First-principles data

Task: estimate the DFT-PBEsol result for Al2 Mg3 O6 (R3m, No. 160).
Answer: bulk elastic modulus 161 GPa

Q: What does PBE+D3(BJ) give for Sc2 Se3 (R-3m, No. 166)?
A: The second-order elastic constant C<sub>33</sub> is 54.34 GPa, the second-order elastic constant C<sub>44</sub> is 13.78 GPa and the Poisson's ratio (Voigt–Reuss–Hill average) is 0.247.

Q: What does DFT-PBEsol give for Cl12 Cs4 Hf1 Pb1 (R-3m, No. 166)?
A: The mass per unit volume is 3.985 g/cc, the nearest-neighbor distance averaged over all atoms is 2.753 Å, the a-axis length is 7.343 Å, the lattice constant c is 35.95 Å and the mean distance d<sub>avg</sub> of the 6 nearest atoms from the Pb site is 2.538 Å.

Task: estimate the DFT-PBEsol result for Pb1 Se1 Sn1 Te1 (P4/mmm, No. 123) (-3% isotropic strain within the (001) plane).
Answer: strain energy 27.11 meV per atom and mean biaxial stress (tension positive) -5.109 GPa

Task: estimate the DFT-r2SCAN result for Cu1 Pt3 (P-6m2, No. 187) (lattice fixed to that of Co<sub>3</sub>Cu).
Answer: theoretical E<sub>gap</sub> 0.00 eV

Task: estimate the PET-OMat-S+D3(BJ) (machine-learned potential) result for Pt1 S4 Zr1 (C2/m, No. 12).
Answer: cell volume per atom 20.1 Å^3/atom

Q: What does DFT (LDA) give for Hf2 O8 Si1 Sn1 (I-4m2, No. 119)?
A: The hole effective mass (harmonic mean over directions) is 3.463 mₑ.

Q: What does DFT-PBEsol give for Te3 Ti2 (P-31c, No. 163)?
A: The density of electronic states g(E) within roughly 0.4 eV on either side of the Fermi level is 0.706 states/eV per atom.

Task: estimate the PBE+D3(BJ) result for Fe4 S3 Te1 (P4mm, No. 99) (+1% isotropic strain within the (001) plane).
Answer: out-of-plane strain ε<sub>⊥</sub> for the (001) orientation -1.028 %

Task: estimate the PET-MAD-S 1.6+D3(BJ) (machine-learned potential) result for Al4 S2 Se1 Te1 (P3m1, No. 156).
Answer: lowest Γ-point phonon frequency excluding acoustic modes (imaginary reported as negative) 24.71 cm^-1

Q: What does PW91 give for Ni1 Pt1 Si4 Ti2 (Pm, No. 6)?
A: The density of electronic states g(E) within roughly 0.2 eV on either side of the Fermi level is 0.604 states/eV per atom.

Task: estimate the MACE-MPA-0 (machine-learned potential) result for Ga2 Gd1 In1 O6 (Cm, No. 8) (remark: without LO-TO splitting).
Answer: ω<sub>max</sub>(Γ) 639 cm^-1